| compound | symmetry | case | theory | remark | result |
|---|---|---|---|---|---|
| Sr₂Pd₄PSb₃ | P4̄m2 | Cd atom occupying a Sb lattice site (4-fold site), 1 in 12 | OFR2 | - | average DOS within approximately ±0.4 eV of the Fermi level 0.493 states/eV per atom |
| Fe₄Co₃Ni | Pmmm | neutral Ni-on-Fe antisite (next to 4 Co and 4 Ni), 32-atom cell | PBEsol | - | average DOS within approximately ±0.4 eV of the Fermi level 0.932 states/eV per atom; spin polarization around the Fermi energy -65.67 %; net magnetic moment of the simulation cell (spin only) 64.66 Bohr magnetons; largest local magnetic moment (spin contribution) 2.766 Bohr magnetons |
| SrCuAs | P6₃/mmc | Sn atom occupying an As lattice site, 6.25% Sn | PBEsol | - | average DOS within approximately ±0.4 eV of the Fermi level 0.136 states/eV per atom |
| Ta₄SbS₇ | P3̄m1 | far pair | HSE03+SOC | - | average DOS within approximately ±0.4 eV of the Fermi level 0.516 states/eV per atom |
| Sn₂Ge₅ | P1 | neutral missing Sn atom (site 2 of 4), 28-atom cell | PBEsol | - | average DOS within approximately ±0.4 eV of the Fermi level 0.297 states/eV per atom |
| Cu₈Al₃ | C2/m | Pb atom occupying an Al lattice site (next to 1 Al and 11 Cu), 11.1% Pb | PBEsol | - | average DOS within approximately ±0.4 eV of the Fermi level 0.266 states/eV per atom |
| Sc2InS4 | I41/amd | neutral In vacancy, 28-atom cell | HSE06 | - | average DOS within approximately ±0.4 eV of the Fermi level 0.130 states/eV per atom |
| orthorhombic MnAl₆ | - | Sb atom occupying an Al lattice site (site 1 of 3), 1 in 24 | HSE06 | - | average DOS within approximately ±0.4 eV of the Fermi level 0.198 states/eV per atom |
| NaGdCoWO₆ | P2₁ | Cu atom occupying a Co lattice site, 1 in 4 | r2SCAN | doubtful: the cell isn't fully relaxed | average DOS within approximately ±0.4 eV of the Fermi level 0.134 states/eV per atom; spin polarization around the Fermi energy -98.95 %; net magnetic moment of the simulation cell (spin only) 38 Bohr magnetons; largest local magnetic moment (spin contribution) 6.925 Bohr magnetons |
| Sc6HfZrO2 | Cm | - | r2SCAN | - | average DOS within approximately ±0.4 eV of the Fermi level 0.991 states/eV per atom; VRH shear modulus G 48.72 GPa; E_Hill 123.9 GPa; mixing energy relative to Sc₃ZrO and Sc₃HfO in the Cm structure -0.468 meV atom⁻¹; VRH Poisson's ratio 0.272; longitudinal wave speed cL in a polycrystal 5.587 km s⁻¹ |
| Hf₃Zr₃VBi₂ | P31m | Ta atom occupying a Zr lattice site, 1 in 9 | PBEsol | doubtful: the cells may differ in a second way, such as a distortion that only some of them made, so their differences needn't come from the stated change | average DOS within approximately ±0.4 eV of the Fermi level 0.792 states/eV per atom |
| Zr₄CO | Pnc2 | neutral missing C atom, 24-atom cell | HSE06 | - | average DOS within approximately ±0.4 eV of the Fermi level 0.477 states/eV per atom |
| TiTaAl₄ | I4̄m2 | - | MVS | - | average DOS within approximately ±0.4 eV of the Fermi level 0.422 states/eV per atom |
| Al | P4₁32 | - | r²SCAN+D4 | - | average DOS within approximately ±0.4 eV of the Fermi level 0.363 states/eV per atom |
| TaWS2Se2 | - | sheet | HSEsol | - | average DOS within approximately ±0.4 eV of the Fermi level 0.310 states/eV per atom |
| ScAu | Pm3̄m | - | r2SCAN | - | average DOS within approximately ±0.4 eV of the Fermi level 0.706 states/eV per atom |
| Nb₆CP₂ | C2/m | neutral missing Nb atom (3-fold site), 27-atom cell | r2SCAN | - | average DOS within approximately ±0.4 eV of the Fermi level 0.496 states/eV per atom |
| LaScZn₄ | F4̄3m | - | r2SCAN | - | average DOS within approximately ±0.4 eV of the Fermi level 0.611 states/eV per atom |
| Mg₃In | P6₃/mmc | - | OFR2 | - | average DOS within approximately ±0.4 eV of the Fermi level 0.420 states/eV per atom |
| IrAg₂CuAl₄ | P3m1 | - | r2SCAN | - | average DOS within approximately ±0.4 eV of the Fermi level 0.235 states/eV per atom |
| Mg₆ZnAl | C2/m | - | HSE06 | - | average DOS within approximately ±0.4 eV of the Fermi level 0.313 states/eV per atom |
| MoPd2 | I4/mmm | Cu substituting for Pd, 1 in 18 | PBEsol | - | average DOS within approximately ±0.4 eV of the Fermi level 0.723 states/eV per atom |
| Co₄Si₅ | P2₁/m | Ir atom occupying a Co lattice site (site 2 of 4), 1 in 16 | r2SCAN | - | average DOS within approximately ±0.4 eV of the Fermi level 0.299 states/eV per atom |
| Ti₃Pt | Pm3̄n | Ge atom occupying a Ti lattice site, 1 in 24 | PBEsol | - | average DOS within approximately ±0.4 eV of the Fermi level 1.125 states/eV per atom |
| WPd₁₂Sn₃ | P4/mmm | Pt atom occupying a Pd lattice site (site 3 of 5), 4.17% Pt | LDA | - | average DOS within approximately ±0.4 eV of the Fermi level 0.517 states/eV per atom |
| YRu₆As₄ | P6̄m2 | Ge atom occupying an As lattice site (9-fold site), 1 in 12 | r2SCAN | - | average DOS within approximately ±0.4 eV of the Fermi level 0.547 states/eV per atom |
| Pd7Au3Zn2 | Fmmm | Hg substituting for Zn, 1 in 6 | r²SCAN+SOC | - | average DOS within approximately ±0.4 eV of the Fermi level 0.671 states/eV per atom |
| Co₄In₃Sn₄Pb | Amm2 | - | optB88-vdW | - | average DOS within approximately ±0.4 eV of the Fermi level 0.760 states/eV per atom |
| VTaCSi | P-3m1 | - | LDA | - | average DOS within approximately ±0.4 eV of the Fermi level 0.458 states/eV per atom |
| Hf3Rh2In3 | P31m | Sn substituting for In, 1 in 18 | HSE06 | - | average DOS within approximately ±0.4 eV of the Fermi level 0.333 states/eV per atom |
| Sc₇Hf₂ | P3̄1m | Y atom occupying a Sc lattice site (next to 2 Hf and 10 Sc), 14.3% Y | r²SCAN+rVV10+SOC | - | average DOS within approximately ±0.4 eV of the Fermi level 1.457 states/eV per atom |
| MgRuCo₂C | P4/mmm | - | PBEsol | - | average DOS within approximately ±0.4 eV of the Fermi level 0.960 states/eV per atom; spin polarization around the Fermi energy -41.08 %; largest local magnetic moment (spin contribution) 0.834 Bohr magnetons |